First-principles data

When Pr5C2Br8 (P-1) is calculated with r2SCAN+rVV10, the mean Bader atomic volume of praseodymium is 21.2 Å3, the mean Bader atomic volume of carbon is 15.6 Å3 and the mean Bader atomic volume of bromine is 39.3 Å3. We ran r²SCAN on PbPu(HF$_{2}$)$_{2}$F$_{4}$ (#12) and found that its local magnetic moment on Pu is 3.50 Bohr magnetons. We ran r2SCAN+U on CaMnTi$_{8}$(PO$_{4}$)$_{12}$ (#148) and found that its stiffness matrix element C$_{11}$ is 157 GPa, its stiffness matrix element C$_{12}$ is 26.6 GPa, its stiffness matrix element C$_{13}$ is 71.7 GPa, its stiffness matrix element C$_{33}$ is 148 GPa, its stiffness matrix element C$_{44}$ is 61.5 GPa and its stiffness matrix element C$_{14}$ is 8.8 GPa. When Ni$_{2}$O(PO$_{4}$) (#62) is calculated with r2SCAN+U, the avg. Bader charge (Ni) is 1.46 e, the avg. Bader charge (P) is 3.89 e and the avg. Bader charge (O) is -1.36 e.